Relaxed structures from a DFT study of a free-standing (011) film of 8 cation layers cut from monoclinic (P21/c) Hf0.5Zr0.5O2; Hf and Zr in alternate planes, with 1 × (3 O replaced by 2 N) on each face per 38 Å² cell

They can include metastable forms, forms that only their symmetry keeps from distorting, and reference structures, such as a clean host or a free molecule. Many lattices were held, and may come from another functional. Learned potentials proposed many of the starting structures, and made any amorphous part.

A film (8 Hf, 4 N, 26 O and 8 Zr atoms), relaxed in r2SCAN+rVV10:
46
Lattice="5.1073 0 0 0.8419 7.3607 0 0 0 27.3" pbc="T T F"
O 0.658 2.877 6.99
O 1.435 6.552 7.134
Zr 2.025 4.413 7.425
Hf 1.466 1.071 7.62
O 2.984 2.536 7.838
O 3.916 5.009 7.916
Zr 5.149 6.507 8.828
N 5.229 1.132 9.036
Hf 4.608 3.157 8.967
O 2.53 0.141 9.132
N 1.105 4.628 9.138
O 3.474 3.699 10.553
O 5.73 6.538 10.822
Zr 1.342 0.701 10.87
O 0.72 2.744 10.983
Hf 1.754 4.652 11.192
O 2.972 6.227 11.691
O 3.097 1.231 11.794
Zr 4.251 2.809 12.405
O 5.298 4.77 12.681
Hf 4.648 6.799 12.728
O 0.276 0.913 12.835
O 2.526 3.774 12.988
O 3.445 7.347 14.269
O 4.871 2.843 14.477
Zr 1.346 4.326 14.557
O 5.8 6.381 14.601
Hf 0.895 0.958 14.884
O 2.079 2.505 15.475
O 3.035 4.87 15.598
Zr 4.235 6.472 16.089
O 4.435 1.054 16.31
Hf 3.8 3.064 16.431
O 5.372 4.562 16.487
O 1.654 0.059 16.701
O 2.588 3.589 18.131
N 4.889 6.488 18.139
Zr 0.53 0.611 18.308
N 5.009 2.649 18.29
Hf 0.832 4.623 18.466
O 2.093 6.054 19.348
O 2.153 1.184 19.47
Zr 3.664 2.692 19.696
Hf 3.957 6.694 19.842
O 4.579 4.627 20.15
O 4.466 0.851 20.31

A film (8 Hf, 4 N, 26 O and 8 Zr atoms), relaxed in r2SCAN+rVV10:
46
Lattice="5.1073 0 0 0.8419 7.3607 0 0 0 27.2" pbc="T T F"
O 0.659 2.882 6.98
O 1.436 6.557 7.128
Zr 2.025 4.419 7.416
Hf 1.467 1.077 7.612
O 2.987 2.542 7.823
O 3.915 5.016 7.91
Zr 5.15 6.512 8.821
N 5.232 1.139 9.029
Hf 4.607 3.162 8.957
O 2.534 0.152 9.123
N 1.105 4.63 9.131
O 3.473 3.695 10.543
O 5.733 6.542 10.813
Zr 1.344 0.704 10.862
O 0.724 2.747 10.985
Hf 1.757 4.658 11.185
O 2.983 6.231 11.666
O 3.092 1.235 11.803
Zr 4.251 2.81 12.397
O 5.304 4.776 12.678
Hf 4.647 6.798 12.725
O 0.279 0.901 12.829
O 2.541 3.803 12.982
O 3.449 7.318 14.267
O 4.875 2.838 14.457
Zr 1.342 4.325 14.552
O 5.808 6.376 14.616
Hf 0.904 0.946 14.875
O 2.103 2.5 15.408
O 3.017 4.871 15.626
Zr 4.259 6.458 16.105
O 4.464 1.062 16.316
Hf 3.787 3.05 16.395
O 5.359 4.507 16.493
O 1.709 0.1 16.694
O 2.626 3.463 18.113
N 4.962 6.48 18.13
O 5.057 2.616 18.237
Zr 0.612 0.569 18.341
Hf 0.868 4.626 18.499
O 2.193 6.05 19.21
O 2.142 1.18 19.593
Zr 3.697 2.683 19.714
Hf 4.027 6.616 19.857
N 4.643 4.555 20.128
O 4.537 0.845 20.22

A film (8 Hf, 4 N, 26 O and 8 Zr atoms), relaxed in r2SCAN+rVV10:
46
Lattice="5.1073 0 0 0.8419 7.3607 0 0 0 27.2" pbc="T T F"
O 0.537 2.947 6.975
N 1.251 6.654 7.104
Zr 1.917 4.64 7.247
Hf 1.355 1.146 7.53
O 2.927 2.54 7.492
N 3.732 5.112 7.921
Hf 4.366 3.264 8.661
Zr 5.002 6.547 8.717
O 5.156 1.259 9.014
O 2.489 0.413 9.071
O 1.002 4.617 9.067
O 3.436 3.608 10.445
O 5.776 6.563 10.695
Zr 1.361 0.738 10.818
O 0.793 2.75 10.994
Hf 1.776 4.656 11.096
O 3.047 6.228 11.485
O 3.077 1.235 11.812
Zr 4.277 2.813 12.305
O 5.339 4.777 12.57
Hf 4.664 6.783 12.637
O 0.28 0.876 12.761
O 2.61 3.902 12.897
O 3.426 7.244 14.172
O 4.905 2.841 14.377
Zr 1.377 4.314 14.463
O 5.809 6.352 14.525
Hf 0.917 0.932 14.794
O 2.134 2.473 15.315
O 3.025 4.844 15.579
Zr 4.253 6.439 16.002
O 4.456 1.026 16.203
Hf 3.821 3.034 16.342
O 5.389 4.521 16.399
O 1.694 0.071 16.617
O 2.6 3.521 18.044
N 4.919 6.455 18.05
Zr 0.558 0.575 18.224
N 5.028 2.606 18.2
Hf 0.855 4.581 18.374
O 2.126 6.005 19.247
O 2.172 1.138 19.406
Zr 3.686 2.645 19.611
Hf 3.985 6.651 19.754
O 4.605 4.585 20.057
O 4.493 0.809 20.225

A film (8 Hf, 4 N, 26 O and 8 Zr atoms), relaxed in r2SCAN+rVV10:
46
Lattice="5.1073 0 0 0.8419 7.3607 0 0 0 27.3" pbc="T T F"
O 3.425 0.309 6.996
O 1.461 6.456 7.012
O 1.283 2.709 7.193
Zr 2.118 4.561 7.361
Hf 1.637 0.749 7.515
N 4.015 4.651 7.856
Zr 4.979 6.482 8.589
O 5.222 1.106 9.018
Hf 4.903 3.195 9.071
N 1.219 4.694 9.148
O 2.411 0.056 9.281
O 3.536 3.65 10.522
O 5.685 6.55 10.789
Zr 1.289 0.654 10.916
O 0.778 2.725 10.958
Hf 1.788 4.678 11.186
O 3.074 1.214 11.818
O 2.941 6.216 11.767
Zr 4.239 2.795 12.402
O 5.318 4.747 12.658
Hf 4.665 6.783 12.713
O 0.268 0.919 12.846
O 2.542 3.756 12.98
O 3.46 7.345 14.274
O 4.88 2.843 14.476
Zr 1.354 4.318 14.55
O 5.811 6.369 14.586
Hf 0.911 0.95 14.889
O 2.088 2.501 15.474
O 3.046 4.862 15.588
Zr 4.245 6.467 16.08
O 4.447 1.048 16.307
Hf 3.812 3.06 16.425
O 5.385 4.56 16.481
O 1.662 0.049 16.701
O 2.599 3.588 18.126
N 4.897 6.484 18.135
Zr 0.537 0.607 18.307
N 5.018 2.646 18.285
Hf 0.841 4.621 18.462
O 2.102 6.05 19.347
O 2.162 1.181 19.466
Zr 3.672 2.69 19.691
Hf 3.966 6.69 19.838
O 4.589 4.624 20.146
O 4.476 0.848 20.304

A film (8 Hf, 4 N, 26 O and 8 Zr atoms), relaxed in r2SCAN+rVV10:
46
Lattice="5.1073 0 0 0.8419 7.3607 0 0 0 27.3" pbc="T T F"
O 3.381 0.238 7.007
O 1.399 6.442 7.008
N 1.212 2.758 7.284
Zr 2.097 4.559 7.388
Hf 1.601 0.757 7.496
O 4.001 4.641 7.91
Zr 4.997 6.559 8.645
O 5.17 1.035 9.05
Hf 4.98 3.15 9.015
N 1.167 4.768 9.144
O 2.364 0.002 9.283
O 3.523 3.664 10.486
O 5.681 6.558 10.83
Zr 1.296 0.646 10.932
O 0.78 2.722 10.9
Hf 1.793 4.678 11.171
O 3.079 1.211 11.801
O 2.934 6.211 11.795
Zr 4.229 2.812 12.368
O 5.314 4.74 12.647
Hf 4.667 6.787 12.719
O 0.267 0.944 12.841
O 2.524 3.735 12.963
O 2.614 0.01 14.273
O 4.864 2.853 14.465
Zr 1.34 4.322 14.538
O 5.802 6.377 14.573
Hf 0.9 0.965 14.883
O 2.071 2.515 15.476
O 3.038 4.873 15.564
Zr 4.231 6.479 16.072
O 4.435 1.059 16.301
Hf 3.803 3.073 16.412
O 5.374 4.574 16.469
O 1.647 0.053 16.694
O 2.589 3.605 18.115
N 4.882 6.495 18.126
Zr 0.523 0.62 18.299
N 5.007 2.66 18.274
Hf 0.829 4.634 18.452
O 2.087 6.064 19.342
O 2.149 1.195 19.456
Zr 3.659 2.704 19.679
Hf 3.952 6.702 19.829
O 4.576 4.636 20.137
O 4.463 0.862 20.293
